First-principles data

We ran r2SCAN meta-GGA on a free-standing 0.43 nm thick (110) film of Al3Sc (Pm-3m) (3 atomic layers, both faces Al-terminated) (remark: magnetic here, unlike the bulk, perhaps spuriously; functionals differ widely on its moments) and found that its highest atom-resolved magnetic moment is 0.19 μB, its minimum local magnetic moment (negative if antiparallel to the largest) is -0.01 μB and its signed sum of atomic magnetic moments in the 6-atom cell is 0.22 μB.

We ran RPBE on rescaled r2SCAN geometries on a freestanding NW (wire axis ∥ [111], D = 0.57 nm) of Nb (Im-3m) (4-atom repeat unit) and found that its highest atom-resolved magnetic moment is 0.20 μB, its minimum local magnetic moment (negative if antiparallel to the largest) is 0.06 μB and its signed sum of atomic magnetic moments in the 4-atom cell is 0.52 μB.

When a self-supporting film (orientation (11-20), thickness 1.1 nm) of Os (P63/mmc) (8 ML thick) is calculated with RPBE on rescaled r2SCAN geometries (remark: the relaxation wasn't fully converged; functionals differ widely on its moments), the highest atom-resolved magnetic moment is 0.00 μB.

When a freestanding NW (wire axis ∥ [110], D = 1.33 nm) of Ta (Im-3m) (36-atom repeat unit) is calculated with PBEsol on rescaled r2SCAN geometries (remark: functionals differ widely on its moments), the highest atom-resolved magnetic moment is 0.00 μB.

We ran r2SCAN on rescaled PBEsol geometries on a free-standing 0.87 nm diameter [2-1-10] nanowire of Co (P63/mmc) (14 atoms per repeat) and found that its highest atom-resolved magnetic moment is 1.97 μB, its minimum local magnetic moment (negative if antiparallel to the largest) is 1.80 μB and its signed sum of atomic magnetic moments in the 14-atom cell is 26.50 μB.

We ran r2SCAN meta-GGA on a self-supporting film (orientation (001), thickness 0.59 nm) of NbAs (I41md) (4 atomic layers thick, inequivalent surfaces, Nb-terminated top covered by an ordered fluorine overlayer at 8.3 atoms nm⁻²) (remark: magnetic here, unlike the bulk, perhaps spuriously; functionals differ widely on its moments) and found that its highest atom-resolved magnetic moment is 0.64 μB, its minimum local magnetic moment (negative if antiparallel to the largest) is -0.04 μB and its signed sum of atomic magnetic moments in the 5-atom cell is 0.64 μB.

When (100) cleavage of RuSi (Pm-3m) (fracture surfaces ending in Ru and Si layers respectively, originally 1.46 Å apart) is calculated with r2SCAN meta-GGA (remark: r2SCAN probably overstates the clean faces' magnetism), the maximum local magnetic moment at large rigid separation is 0.13 μB.

When a self-supporting film (orientation (11-20), thickness 0.44 nm) of TaN (P-6m2) (3 ML thick) is calculated with PBEsol on rescaled r2SCAN geometries, the highest atom-resolved magnetic moment is 0.32 μB, the minimum local magnetic moment (negative if antiparallel to the largest) is 0.00 μB and the signed sum of atomic magnetic moments in the 6-atom cell is 0.70 μB.

We ran RPBE on rescaled r2SCAN geometries on a freestanding NW (wire axis ∥ [100], D = 0.46 nm) of AlNi (Pm-3m) (4 atoms per unit cell, composition Al2Ni2) (remark: the relaxation wasn't fully converged; its moments gain little, and may vanish with more k-points) and found that its highest atom-resolved magnetic moment is 0.07 μB, its minimum local magnetic moment (negative if antiparallel to the largest) is 0.02 μB and its signed sum of atomic magnetic moments in the 4-atom cell is 0.18 μB.

When a freestanding NW (wire axis ∥ [110], D = 1.04 nm) of W (Im-3m) (24-atom repeat unit) is calculated with PBEsol on rescaled r2SCAN geometries, the highest atom-resolved magnetic moment is 0.06 μB, the minimum local magnetic moment (negative if antiparallel to the largest) is -0.01 μB and the signed sum of atomic magnetic moments in the 24-atom cell is 0.20 μB.

When a self-supporting film (orientation (100), thickness 0.39 nm) of Ir (Fm-3m) (2 ML thick) is calculated with PBEsol on rescaled r2SCAN geometries (remark: the relaxation wasn't fully converged; functionals differ widely on its moments), the highest atom-resolved magnetic moment is 0.00 μB.

When a freestanding NW (wire axis ∥ [110], D = 0.82 nm) of MoSi2 (I4/mmm) (18 atoms per unit cell, composition Mo6Si12) is calculated with RPBE on rescaled r2SCAN geometries (remark: functionals differ widely on its moments; its moments gain little, and may vanish with more k-points), the highest atom-resolved magnetic moment is 0.00 μB.

When a freestanding NW (wire axis ∥ [100], D = 0.45 nm) of AlTi (P4/mmm) (indices of the four-atom cell, 4 atoms per repeat, as Al2Ti2) is calculated with RPBE on rescaled r2SCAN geometries, the highest atom-resolved magnetic moment is 0.83 μB, the minimum local magnetic moment (negative if antiparallel to the largest) is -0.04 μB and the signed sum of atomic magnetic moments in the 4-atom cell is 1.58 μB.

When a freestanding NW (wire axis ∥ [2-1-10], D = 1.51 nm) of Ru (P63/mmc) (36-atom repeat unit) is calculated with r2SCAN meta-GGA (remark: magnetic here, unlike the bulk, perhaps spuriously; functionals differ widely on its moments; its moments gain little, and may vanish with more k-points), the highest atom-resolved magnetic moment is 0.53 μB, the minimum local magnetic moment (negative if antiparallel to the largest) is -0.50 μB and the signed sum of atomic magnetic moments in the 36-atom cell is 0.16 μB.

We ran r2SCAN meta-GGA on a freestanding NW (wire axis ∥ [100], D = 0.44 nm) of IrSi (Pnma) (6 atoms per unit cell, composition Ir3Si3) (remark: partly reconstructed from the ideal cut; magnetic here, unlike the bulk, perhaps spuriously) and found that its highest atom-resolved magnetic moment is 0.25 μB, its minimum local magnetic moment (negative if antiparallel to the largest) is 0.02 μB and its signed sum of atomic magnetic moments in the 6-atom cell is 0.52 μB.

When a freestanding NW (wire axis ∥ [110], D = 0.81 nm) of Rh (Fm-3m) (10-atom repeat unit) is calculated with PBEsol on rescaled r2SCAN geometries (remark: functionals differ widely on its moments), the highest atom-resolved magnetic moment is 0.46 μB, the minimum local magnetic moment (negative if antiparallel to the largest) is 0.22 μB and the signed sum of atomic magnetic moments in the 10-atom cell is 3.38 μB.

When a self-supporting film (orientation (100), thickness 0.42 nm) of AlCo (Pm-3m) (3-layer slab, Al-terminated on both sides) is calculated with DFT (PBEsol), the highest atom-resolved magnetic moment is 0.50 μB, the minimum local magnetic moment (negative if antiparallel to the largest) is 0.01 μB and the signed sum of atomic magnetic moments in the 3-atom cell is 0.52 μB.

We ran PBEsol on rescaled r2SCAN geometries on a free-standing 0.76 nm diameter [100] nanowire of TiSi (Pnma) (20 atoms per repeat, as Ti10Si10) (remark: functionals differ widely on its moments) and found that its highest atom-resolved magnetic moment is 0.00 μB.

When a free-standing 0.65 nm thick (112) film of TaP (I41md) (6 atomic layers, unlike faces with the top one Ta-terminated) is calculated with r2SCAN meta-GGA (remark: magnetic here, unlike the bulk, perhaps spuriously; functionals differ widely on its moments), the highest atom-resolved magnetic moment is 0.59 μB, the minimum local magnetic moment (negative if antiparallel to the largest) is -0.02 μB and the signed sum of atomic magnetic moments in the 12-atom cell is 2.10 μB.

When a freestanding NW (wire axis ∥ [111], D = 0.62 nm) of ZrN (Fm-3m) (20 atoms per unit cell, composition Zr10N10) is calculated with r2SCAN meta-GGA (remark: magnetic here, unlike the bulk, perhaps spuriously), the highest atom-resolved magnetic moment is 0.32 μB, the minimum local magnetic moment (negative if antiparallel to the largest) is -0.11 μB and the signed sum of atomic magnetic moments in the 20-atom cell is 0.66 μB.

When a self-supporting film (orientation (100), thickness 0.74 nm) of AlRh (Pm-3m) (5-layer slab, Al-terminated on both sides) is calculated with PBEsol on rescaled r2SCAN geometries (remark: functionals differ widely on its moments), the highest atom-resolved magnetic moment is 0.00 μB.

When a freestanding NW (wire axis ∥ [0001], D = 0.76 nm) of MoP (P-6m2) (10 atoms per unit cell, composition Mo5P5) is calculated with PBEsol on rescaled r2SCAN geometries (remark: functionals differ widely on its moments), the highest atom-resolved magnetic moment is 0.08 μB, the minimum local magnetic moment (negative if antiparallel to the largest) is 0.00 μB and the signed sum of atomic magnetic moments in the 10-atom cell is 0.14 μB.

When a self-supporting film (orientation (100), thickness 1.21 nm) of TaAs (I41md) (7 ML thick) is calculated with PBEsol on rescaled r2SCAN geometries (remark: functionals differ widely on its moments), the highest atom-resolved magnetic moment is 0.00 μB.

When brittle cleavage along a (111) sheet of Ru solutes occupying Cu lattice sites in Cu (Fm-3m) (ruthenium sheet concentration 4.52/nm², equivalent to 1 in every 4 primitive planar cells, neutral supercell, split at an interlayer distance of 2.06 Å) is calculated with r2SCAN meta-GGA, the largest site magnetic moment with the two halves pulled rigidly apart by 0.65 Å is 0.89 μB, the largest site magnetic moment with the two halves pulled rigidly apart by 0.9 Å is 1.03 μB, the largest site magnetic moment with the two halves pulled rigidly apart by 1.4 Å is 1.12 μB, the largest site magnetic moment with the two halves pulled rigidly apart by 2.2 Å is 1.13 μB and the maximum local magnetic moment at large rigid separation is 1.10 μB.